Calculated properties

Zr3CN (R-3) by LDA => average DOS within approximately ±0.4 eV of the Fermi level 0.606 states/eV per atom
MnP₂SnSe₅S, ultrathin sheet by LDA => hole conductivity effective mass (directional harmonic mean) 0.803 m_e, highest spin magnetic moment among all atomic sites 3.986 μ_B